| Formula | Space group | System | Method | Remark | ħΩ (charge +1, +1/0 configuration coordinate) [meV] | Structural relaxation energy of the q = 0 state from the atomic positions of the q = +1 state [eV] | S (q = 0, from the q = +1 geometry) | ħΩ (charge 0, +1/0 configuration coordinate) [meV] | Full width at half maximum of the emission band at 0 K for electron capture at charge +1 [eV] |
|---|---|---|---|---|---|---|---|---|---|
| monoclinic HfO2 | P21/c | Ca on Hf's site next to a vacancy of O, on the O site with 3 Hf neighbours at a mean 2.08 Å, net spin 1 μB at charge +1 and 0 μB at charge 0 | HSE06 | one charge is never the lowest (negative U); such values missed their lab check | 28 | 1.39 | 39 | 31 | 0.57 |